Calculated properties

Within r²SCAN+rVV10//rev-vdW-DF2, cyclo[CH2CH2CHCHCH] adsorbed on Si-terminated Mo3Si(110) (remark: the same calculation in rev-vdW-DF2 missed its lab check) is found to have a formation energy (against CH4(g) and H2(g)) of 4.92 eV.
An O atom (bonded to C) of intact adsorbed CoCp(CO)2 on amorphous Al2O3 surface at a coverage of 7.2 OH per nm² (coverage 0.90 per nm²) was studied in r²SCAN ΔSCF on r²SCAN+rVV10 geometries (remark: not checked against measurements; one small patch, and a learned potential made the glass; the surface is metastable, as it has a lower form), where its core-level O 1s binding-energy shift (relative to O bonded to C in gaseous CoCp(CO)2) equals 0.09 eV, its initial-state part of the O 1s shift (relative to O bonded to C in gaseous CoCp(CO)2) equals 0.78 eV and its final-state (screening) part of the O 1s shift (relative to O bonded to C in gaseous CoCp(CO)2) equals -0.69 eV.
The O–W complex (O(i)–W(In)) in indium gallium zinc oxide (InGaZnO4) in P2/m (with its cations ordered, in its lowest form at each charge) was studied in DD-r²SCAN (remark: not checked against measurements), where its relaxation volume (charge +3, Fermi level at the valence band top) equals 14.2 Å³, its relaxation volume (charge +3, Fermi level at the conduction band bottom) equals 25.3 Å³, its slope of the formation energy with tensile biaxial strain in the (001) plane (charge +3, Fermi level at the valence band top) equals 205 meV/% and its slope of the formation energy with tensile strain under uniaxial stress along [100] (charge +3, Fermi level at the valence band top) equals -17 meV/%.
the decomposition of chemisorbed or physisorbed AlHCl to surface-bound AlCl and H on Al/Ni-terminated NiAl(110) was studied in harmonic transition-state theory on RPBE//rev-vdW-DF2, where its log10 of the forward rate constant in s⁻¹ (200 °C) equals 12.6, its log10 of the forward rate constant in s⁻¹ (300 °C) equals 12.7, its log10 of the forward rate constant in s⁻¹ (400 °C) equals 12.8 and its log10 of the backward rate constant in s⁻¹ (300 °C, per site at unit coverages) equals 11.3.
Within r²SCAN+rVV10, a shorted capacitor of wurtzite AlN (0001) between Mo(110) electrodes (6 cation planes thick, bcc Mo strained to fit the film, abrupt single-domain model, planes counted from the interface that the polarization points away from) (remark: not checked against measurements) is found to have an out-of-plane polar cation-anion offset in cation plane 1 of 0.61 Å, an out-of-plane polar cation-anion offset in cation plane 2 of 0.60 Å, an out-of-plane polar cation-anion offset in cation plane 3 of 0.60 Å, an out-of-plane polar cation-anion offset in cation plane 4 of 0.60 Å, an out-of-plane polar cation-anion offset in cation plane 5 of 0.60 Å and an out-of-plane polar cation-anion offset in cation plane 6 of 0.64 Å.
Within harmonic transition-state theory on optB88-vdW//rev-vdW-DF2, the dissociation of adsorbed SiH2N(CH3)2 into adsorbed SiHN(CH3)2 and H on Mo(110) (remark: the same calculation in rev-vdW-DF2 missed its lab check on barriers) is found to have a log10 of the forward rate constant in s⁻¹ (200 °C) of 11.6, a log10 of the forward rate constant in s⁻¹ (300 °C) of 12.0, a log10 of the forward rate constant in s⁻¹ (400 °C) of 12.2 and a log10 of the backward rate constant in s⁻¹ (300 °C, per site at unit coverages) of 7.8.
Within HSE, the vacancy–Cu complex (V(Zn)–Cu(Zn)) in zinc monoxide (ZnO) (charge -2, spin 1/2, about Cs symmetry, nucleus: Zn with 4 O at 1.94 to 1.97 Å, 3.29 Å from the atom with the most spin) is found to have a quadrupole coupling eQVzz/h of ⁶⁷Zn of -1.49 MHz, a field-gradient asymmetry η of 0.07 and a net spin on the atom (in its Voronoi cell) of 0.000 electrons.
Within PBEsol ΔSCF on r²SCAN+rVV10 geometries, a Hf atom (in Cl3Hf; bonded to 3 Cl, and to 3 N of the surface) of the adsorbed product of the step N-H* + HfCl4 → N-HfCl3* + HCl on TiN(111), with a full layer of NH in the places of the next N (coverage 1.08 per nm²) (remark: not checked against measurements; an idealized termination; the product may have lower forms; less sure for a transition metal in a compound) is found to have a core-level Hf 4f7/2 binding-energy shift (relative to Hf bonded to 4 Cl in gaseous HfCl4, after adding the adsorbate-free surface's work function) of -5.53 eV.
An O atom (bonded to 4 In; 3.82 Å from the defect) at interstitial H (charge -1; as a hydroxyl; nearest metals In at 2.5 Å, Ga at 2.5 Å, In at 2.6 Å, In at 2.6 Å and In at 2.9 Å) in amorphous In-Ga oxide (In:Ga = 2:1) was studied in r²SCAN (remark: not checked against measurements; a learned potential made the glass; it may ionize in a larger cell; metals trap two of the electrons, and in HSE06 such forms are almost never as stable as charge +1; includes a lasting rearrangement of the glass; without the cell's charged background, about 0.2 eV higher per unit of positive charge; with the core hole its sign may differ), where its initial-state O 1s binding-energy shift (relative to its element's mean in the defect-free film) equals -0.15 eV and its initial-state O 1s binding-energy shift (relative to the same atom without the defect) equals 0.12 eV.
a freestanding HfO2 membrane with (011) faces and 8 cation layers, derived from the polar oIII polymorph (Pca2_1) (polar axis c, at +3% biaxial strain, with 1 × (OH⁻ added on the positive face and H⁺ added on the negative face) per 39 Å² cell) was studied in PBEsol on r²SCAN+rVV10 geometries (remark: not checked against measurements; rough, as the bare film leaves this phase), where its energy change from the bare film (per pair of charges put on the faces, taking up H2O, negative if favorable) equals -0.963 eV.
Within r²SCAN, interstitial He at the extrinsic stacking fault on (111) in Cu in Fm-3m is found to have a Bader charge of He (on the lowest site in the fault) of -0.11 e, a distance from He to its nearest atom (on the lowest site in the fault) of 1.82 Å, a Bader charge of He (far from the fault) of -0.11 e, a distance from He to its nearest atom (far from the fault) of 1.818 Å and a relaxation volume (far from the fault) of 10.9 Å³.
hexagonal wurtzite Al0.75Sc0.25N with a cation-site Mg fraction of 4.17% and an anion-site O fraction of 4.17% (stress-free, one quasi-random Al34Sc12Mg2N46O2 cell) was studied in r²SCAN+rVV10, where its volume per cation site equals 22.56 Å³, its c/a ratio equals 1.551 and its mean internal parameter u equals 0.3916.